Simulation summary

HSE06 hybrid DFT gives a Ru substitutional on Si (Ru_Si) in 4H-CSi (P6₃mc, no. 186) (4H polytype, charge +1, spin 1/2, on the hexagonal site of Si, about C1 symmetry, nucleus: Si with 4 C at 1.87 to 1.91 Å, 3.11 Å from the atom with the most spin) (remark: sensitive to the k-mesh; rough, as it's sensitive to the k-mesh; the isotropic part lacks core polarization) a weakest principal silicon-29 hyperfine coupling of -14.3 MHz, a ²⁹Si hyperfine parameter A_2 (principal values ordered by magnitude) of -14.6 MHz and a largest-magnitude principal value of the ²⁹Si hyperfine tensor of -21.7 MHz. r²SCAN+rVV10//rev-vdW-DF2 gives the dissociation of adsorbed W(CH₃)₆ into adsorbed W(CH₂)(CH₃)₅ and H on W(110) (remark: this method puts whole depositions too far uphill) an energy change of the surface reaction, each species adsorbed on its own of -3.65 eV. r2SCAN meta-GGA predicts that an C atom in an interstitial position near the boundary between nitrided SiO₂ and 4H-SiC polar faces (5.9 Å into the 4H-SiC from interface 1, the Si face, (0001), of 4H-SiC against nitrided SiO2, bonded to 1 C + 2 Si at charge +2, bonded to 1 C + 3 Si at charge -2, Fermi level at the VBM of 4H-SiC, against graphite) (remark: one site in one model; its rebonding leaves an atom further out short of a bond; not checked against measurements) has a ΔE_f, charge state -1 of 8.50 eV and a ΔE_f, charge state -2 of 10.65 eV. r2SCAN meta-GGA predicts that a Sr substitutional on Hf (Sr_Hf) in ordered Hf₀.₅Zr₀.₅O₂ (Pc, no. 7) (net spin 1 μB at charge +1 and 0 μB at charge 0) (remark: the same atoms are lower as another defect; the host also self-traps holes; such energies were too low in their lab check) has a vertical photoionisation energy for hole release from charge state +1 of 1.29 eV. LAK on r²SCAN geometries gives an O atom (bonded to 1 In and 3 Zn at 1.93 to 2.08 Å) in amorphous multicomponent oxide with In, Ga and Zn cations in a mole ratio of 3:2:1 (defect-free, quenched sample 3) (remark: such values missed their lab check; a learned potential made the glass; the sign means little, as η is near 1) a ¹⁷O quadrupole coupling C_Q (eQV_zz/h) of -2.43 MHz. r²SCAN+rVV10 gives the reaction Zn-O + H2 → Zn-H + H-O of one molecule with one Zn-O bond in Zn₂SiO₄ with an amorphous structure (at one 2.07 Å bond picked as typical, with the attacked Zn bonded to 5 O, and the leaving O to 1 Si and 3 Zn at angles of 96°, 117° and 121° to the bond, in the product) (remark: a learned potential made the glass; other bonds change too; reducing the cations instead may be far more favourable) an internuclear distance r between the attacked zinc and the leaving oxygen of 2.58 Å, a Zn(attacked)–H(attacking, from the molecule) distance of 1.69 Å, an attacking hydrogen–transferred hydrogen separation of 3.30 Å and an interatomic distance between the departing O and the migrating H of 0.99 Å. r²SCAN+rVV10 gives a short-circuited Mo(110)/ZrO₂(001)/Mo(110) capacitor with a polar Pca2_1 film (8 cation planes thick, bcc Mo strained to fit the film, abrupt single-domain model, polarization counted from cubic fluorite, with 1/2 O removed for each outermost cation at its top interface, at the top electrode) (remark: this method missed its lab check; includes any change in the interface's bonding) a ΔΦ_B for electrons (P away from electrode − P toward electrode) of 0.30 eV and an effective electrode screening length (λ_eff) of 0.026 Å. r2SCAN meta-GGA predicts that a Zn atom (bonded to 4 O; 3.43 Å from the defect) at an O vacancy holding one H (charge -1; as H on metal; the missing O was bonded to 1 Ga and 3 Zn; nearest metals Zn at 1.3 Å, Ga at 1.7 Å, Zn at 2.0 Å, Zn at 2.1 Å and Zn at 3.2 Å) in a-Ga-Zn-O (cation ratio Ga:Zn = 1:2) (remark: not checked against measurements; a learned potential made the glass; it may ionize in a larger cell; metals trap two of the electrons, and in HSE06 such forms are almost never as stable as charge +1; without the cell's charged background, about 0.2 eV higher per unit of positive charge; with the core hole its sign may differ) has an initial-state Zn 1s binding energy relative to the average for zinc in the defect-free film of -0.54 eV and a Zn 1s BE shift (initial state only, same atom, defective minus pristine) of -0.40 eV. HSE06 hybrid DFT predicts that a Mo substitutional on Ga (Mo_Ga) in GaN (charge +1, spin 1, about C3v symmetry, nucleus: N with 1 Mo at 1.97 Å and 3 Ga at 1.98 to 1.99 Å, 1.97 Å from the atom with the most spin, mean of 3 alike) has a ¹⁴N Fermi contact hyperfine constant of -2.69 MHz, an axial part b of the ¹⁴N hyperfine interaction (A∥ = a_iso + 2b) of -0.85 MHz, an e²Qq/h (¹⁴N) of -0.48 MHz, a η_EFG of 0.49, a net spin within the atom's Voronoi cell of 0.055 electrons and a s-orbital spin population in the atom's PAW sphere of -0.002 electrons. rev-vdW-DF2 gives EtCpH adsorbed on the Rh(100) surface (EtCpH: 1-ethylcyclopentadiene) a minimum adsorbate–surface C–Rh distance of 2.12 Å and a longest C-C bond length in the adsorbate of 1.53 Å. HSE06 hybrid DFT gives interstitial Mo diffusion in c-BN (path: the lowest for long-range travel, charge +2) (remark: a rival form or path lies close; not checked against measurements) a lowest eigenvalue of the saddle-point elastic dipole tensor relative to the orientation-averaged ground state (positive for lattice expansion) of -24.7 eV, an intermediate principal component of the activation elastic dipole, saddle point minus orientation-averaged ground state (positive if it expands the crystal) of -4.9 eV and a largest eigenvalue of ΔP_ij = P_ij(saddle) − ⟨P_ij(ground state)⟩ averaged over orientations (positive for lattice expansion) of 4.9 eV. r²SCAN with semicore states predicts that an O atom (bonded to 1 In and 2 Ga at 1.83 to 2.58 Å) in amorphous multicomponent oxide with In, Ga and Zn cations in a mole ratio of 2:3:1 (defect-free, quenched sample 8) (remark: such values missed their lab check; a learned potential made the glass) has a ¹⁷O quadrupole coupling C_Q (eQV_zz/h) of 4.77 MHz. DD-r²SCAN gives a B substitutional on Be (B_Be) in wurtzite BeO (net spin 1 μB at charge -2 and 0 μB at charge -3, in a metastable form at charge -3) (remark: it has rearranged away from the named sites; one charge is never the lowest (negative U); such values missed their lab check) an emission FWHM at 0 K for hole capture in charge state -3 of 0.75 eV. ωB97X-D3(BJ) gives the transition state of the gas-phase abstraction Al(CH3CH(CH3)O)(CH3)2 + O → Al(CH3C(CH3)O)(CH3)2 + OH (triplet path) an absolute value of the imaginary frequency of 881 cm⁻¹, an Al–O bond length (additional bond between the reactants) of 1.74 Å, a Mayer bond order (MBO) of the additional Al–O bond linking the reactants of 1.16, a net Hirshfeld charge on the first reactant moiety of 0.37 e and a net spin population on the first reactant fragment of 1.32. DD-RSH-CAM predicts that the Mn interstitial (Mnᵢ) in alpha-AlF₃ (R-3c, no. 167) (remark: a lower state may be missing; less sure for a partly filled d or f shell; the carriers may be the host's own; a charge may not be stable; the host's gap may be too wide; the guest may have taken a host atom's site; this method missed its lab check) has a charge-state transition level (2+/3+) referenced to the VBM of 2.37 eV and a charge-state transition level (2+/3+) under the CBM of 13.16 eV. HSE06 hybrid DFT gives an Os substitutional on Mg (Os_Mg) in MgO (charge +1, spin 1/2, about D4h symmetry, nucleus: O with 6 Mg at 2.07 to 2.11 Å, 4.69 Å from the atom with the most spin, mean of 8 alike) a ¹⁷O A-tensor eigenvalue of smallest magnitude of -0.27 MHz, an intermediate-magnitude principal value of the ¹⁷O hyperfine tensor of -0.28 MHz, an oxygen-17 hyperfine interaction tensor eigenvalue farthest from zero of -1.06 MHz and a core-polarization contribution to the ¹⁷O isotropic hyperfine coupling constant of 0.12 MHz.